HSE06 gives FeO6SbZr in P2_1/c a calculated band gap of 3.91 eV.

a thermal average over PBEsol's bands (fitted to HSE06's, with spin-orbit coupling) gives Al2Te3 in Cc (carriers: holes) a holes' conductivity mass on HSE06's bands of 0.504 mₑ.

r²SCAN gives rhombohedral LaAlO3 in R-3c (gap: HSE06, wavelength: 589, thickness: 500) a calculated Kane energy of the transition across the least direct gap of 0.02 eV.

HSE06 predicts that Mg6SSe5 in C2/m has a calculated least direct gap of 2.89 eV.

r2SCAN+rVV10 gives the (20-1) surface of TlSeS in C2 a surface energy of 0.32 J/m².

r2SCAN+rVV10 predicts that Ge3Te4 in R-3m has a volume of 27.2 Å³ per atom.

r2SCAN, for the best-conducting or the mean polarisation predicts that C4Ca3Rh in C2/m (wavelength: 1240, thickness: 10) (remark: above a zero of ε1 at 0.99 eV that is too damped to count) has an energy of the lowest plasmon for the best-conducting or the mean polarisation of 11.29 eV.

r²SCAN predicts that HfZn in Pm-3m has a volume of 17.6 Å³ per atom.

strained cells' levels (r2SCAN, without spin-orbit coupling) gives Ag2S3Si in P2_1/c an electrons' deformation potential of 3.5 eV.

G0W0@r2SCAN, with spin-orbit coupling where it matters, averaged at 300 K, over all directions gives CsSe3Te in P2_1/c a mean electron mass by G0W0 of 0.547 mₑ.

r2SCAN with independent particles and HSE06's gap, at long wavelengths gives HfMgN2 in I4_1/amd a long-wave birefringence by independent particles of 0.033 and a long-wave refractive index by independent particles of 2.62.

r²SCAN gives BCaInO4 in Pnma a volume of 12.1 Å³ per atom.

r2SCAN+rVV10 predicts that PS2 in P2_1 has a lattice thermal conductivity along a at 300 K by the Boltzmann equation in r2SCAN of 1.59 W/(m K), a lattice thermal conductivity along b at 300 K by the Boltzmann equation in r2SCAN of 0.97 W/(m K), a lattice thermal conductivity along c at 300 K by the Boltzmann equation in r2SCAN of 1.63 W/(m K), a free path beyond which half of the heat is carried at 300 K by the Boltzmann equation in r2SCAN of 18.1 nm, a mean lattice thermal conductivity with one isotope of each element at 300 K by the Boltzmann equation in r2SCAN of 1.49 W/(m K) and a share of the heat-carrying phonons' scattering that is by four-phonon collisions at 300 K by the Boltzmann equation in r2SCAN of 9.0 %.

evGW0 gives zinc-blende gallium phosphide a calculated band gap of 2.48 eV. Measurements on it find a band gap of 2.24 eV (p-type).

the Bethe-Salpeter equation for an X-ray absorption spectrum (on r2SCAN's bands) gives LiAsF6 (lithium hexafluoroarsenate) in R-3 a cross-section at the first peak of the F K edge by the Bethe-Salpeter equation of 2.01 Mb.

r²SCAN predicts that a (001)-oriented monoclinic yttrium oxyhydroxide surface has a surface energy of 0.42 J/m².

r2SCAN+rVV10 gives a (10-10)-oriented Al2BaZn3 surface in P6/mmm a work function of 2.35 eV.

r²SCAN predicts that Li2Ni5O9 in P1 has a depth of absorption at 30.4 nm by TDDFT of 12.3 nm, a depth of absorption at 58.4 nm by TDDFT of 6.6 nm, a reflectance at 30.4 nm by TDDFT of 1.51 % and a reflectance at 58.4 nm by TDDFT of 12.2 %.

r²SCAN gives Ag2HfTe3 in C2/m a density of 7.59 g/cm³, an energy above competing phases of 20 meV/atom and a cohesive energy of 3.68 eV/atom.

r²SCAN predicts that a (0001)-oriented Al2B6Sc surface in P6/mmm has a work function of 4.23 eV.

r²SCAN predicts that B2Rh2Sr in I4/mmm has a bulk modulus of 101 GPa.

r2SCAN, with independent particles gives PdSbZr in Pnma a film's extinction coefficient k at 365 nm of 2.41 and a film's refractive index n at 365 nm of 2.63.

G0W0@r2SCAN predicts that Ga2S2Te in I4_1md (gap: G0W0, wavelength: 589, thickness: 500) has a calculated band gap by G0W0 to which the spectrum is moved of 3.59 eV.

r2SCAN+rVV10 with independent particles and HSE06's gap, where absorption reaches 1 per μm predicts that MgTe2Zn in P-4m2 has a photon energy at which absorption reaches 1 per μm of 2.59 eV.

r²SCAN gives a (221)-oriented CIn2Th3 surface in P4_132 a surface energy of 1.05 J/m².

HSE06 gives Cd2SSe2Zn in Cmc2_1 a net magnetic moment of 0.00 μB per atom.

Boltzmann equation in the hybrid HSE06 predicts that monoclinic sodium nickel oxide has a share of the lattice thermal conductivity that is tunnelling between modes at 300 K by the Boltzmann equation in HSE06 of 1.20 % and a mean width of the phonons, as a share of their frequency, in HSE06 at 300 K of 1.7 %.

r²SCAN gives WRu3 in P63/mmc a spin polarisation of the current, negative for the minority spin of 0.00 %, a lowest plasma frequency of any direction of 4.73 eV, a highest plasma frequency of any direction of 6.41 eV, a resistivity times mean free path of 7.3 10⁻¹⁶ Ω m², a resistivity times mean free path, along the best axis of 5.0 10⁻¹⁶ Ω m² and a resistivity times mean free path, along the worst axis of 9.7 10⁻¹⁶ Ω m².

r²SCAN gives Sr3Ag6Cd5 in Immm a volume of 24.1 Å³ per atom.

r²SCAN predicts that Al2N3Ti5 in R-3m has a formation energy of -1.42 eV per atom.

Boltzmann equation in r2SCAN gives LiCuIn2Se4 in I-4 a share of the lattice thermal conductivity that is tunnelling between modes at 300 K by the Boltzmann equation in r2SCAN of 1.18 %, a ratio of the best direction's lattice thermal conductivity to the worst's at 300 K by the Boltzmann equation in r2SCAN of 1.11, a lattice thermal conductivity in its worst direction at 300 K by the Boltzmann equation in r2SCAN of 5.68 W/(m K), a mean width of the phonons, as a share of their frequency, at 300 K by the Boltzmann equation in r2SCAN of 1.72 % and a mean lattice thermal conductivity at 300 K by the Boltzmann equation in r2SCAN of 5.88 W/(m K).

r²SCAN predicts that CaCu3Ni2 in Cmmm has a shear modulus of 58 GPa and a Young's modulus of 151 GPa.